Computed values

We ran r2SCAN on V2Ni3Pt (No. 25) and found that its abs(m_spin) on V (SOC) is 0.31 μ_B.
We ran r2SCAN on Na3MnPu2S6 (No. 12) and found that its abs(m_spin) on Mn (SOC) is 4.41 μ_B, its abs(m_spin) on Pu (SOC) is 4.22 μ_B and its total spin magnetic moment with spin-orbit coupling is 13.69 μB per formula unit.
When BaBi2US6 (No. 148) is calculated with r²SCAN+rVV10, the abs(m_spin) on U (SOC) is 1.75 μ_B and the total spin magnetic moment with spin-orbit coupling is 1.87 μB per formula unit.
When Am2Ge (No. 189) is calculated with r2SCAN, the abs(m_spin) on Ge (SOC) is 0.24 μ_B and the total spin magnetic moment with spin-orbit coupling is 13.71 μB per formula unit.